Computed values

crystal; symmetry; system; method; remark; result; experiment
GdCoGe3; Fmm2; -; GGA-PBEsol; -; "a-axis lattice constant 5.964 Å; b lattice parameter 5.967 Å; c lattice constant 9.700 Å; calculated density 8.352 g/cm3; average distance from each atom to its closest neighbor 2.421 Å; avg. NN distance (Ge) 2.275 Å"; -
Zn4OTe3; P-43m; -1.5% biaxial strain parallel to (001); optB88-vdW; doubtful; density of states N(E) averaged over approximately EF ± 0.2 eV 0.220 states/eV per atom; -
Hg2ZnSe3; P3m1; P = 2 GPa; HSE; -; theoretical lowest direct bandgap 0.442 eV; -
Pb2CdSnSe4; R3m; -; GGA-PBEsol; -; "C44 30.46 GPa; ν (Hill average) 0.320; polycrystalline longitudinal elastic wave velocity vl 3.445 km s⁻¹; aggregate shear-wave velocity VS 1.774 km s⁻¹; Debye temperature ΘD from the average sound velocity 198.9 K"; -
Sr2SnO4; Cmce; -1% biaxial strain in the (100) plane; GGA-PBEsol; -; lowest optical phonon frequency at Γ (imaginary shown as negative) -30.07 cm-1; -
HfNbSe4; P2/m; -; rVV10; -; lowest optical phonon frequency at Γ (imaginary shown as negative) 73.09 cm-1; -
W2Ti2S7Se; P3m1; +3% biaxial strain parallel to (0001); HSE06+D3(BJ); -; volume 18.5 Å³ per atom; -
Ba2AlAu; Amm2; -; r²SCAN; -; theoretical E_gap 0.00 eV; -
cubic Hf3N4; I-43d; +3% uniaxial strain along [110], other dimensions held; r²SCAN; -; static εr 47.4; Hf3N4 (amorphous): static permittivity = 30 (film, grown by atomic layer deposition)
In3AlPAs3; R3m; -; r²SCAN0; -; volume 25.9 Å³ per atom; -
SrZnGaGe2; I-4m2; -; PET-MAD-S 1.6 (machine-learned potential); doubtful: it relaxed to a cell whose proportions differ from the given one's by over 8%; volume 21.3 Å³ per atom; -
Rh2CuAl3; P-3m1; -; LDA; -; density of states N(E) averaged over approximately EF ± 0.2 eV 0.454 states/eV per atom; -
zinc-blende aluminum phosphide; F-43m; -1% biaxial strain parallel to (110); WC; -; volume 20.2 Å³ per atom; -
ZrNbMoRu; F-43m; -; MACE-MPA-0 (machine-learned potential); -; "polycrystalline longitudinal elastic wave velocity vl 6.088 km s⁻¹; aggregate shear-wave velocity VS 3.113 km s⁻¹; Debye temperature ΘD from the average sound velocity 402.6 K"; -
zirconium disulfide; Pbca; -; BEEF-vdW; -; volume 20.3 Å³ per atom; -
CuC4N3; Ima2; -; rVV10; -; "VRH shear modulus G 9.03 GPa; modulus of elasticity (Hill average) 25.06 GPa; ν (Hill average) 0.388"; -